First-principles data

Q: What does r²SCAN give for As substituting for Sb (site 1 of 4) in In3Ga2PSb4 (space group Imm2) (1 in 12)?
A: The substitution energy is -0.24 eV.

Task: estimate the vdW-DF-C09 result for the (110) Sr<sub>2</sub>P<sub>2</sub>O<sub>7</sub> surface (space group #12) (5.7 Å thin film) (remark: doubtful: it includes the strain energy of another functional's geometry).
Answer: γ<sub>surf</sub> 0.94 J m⁻²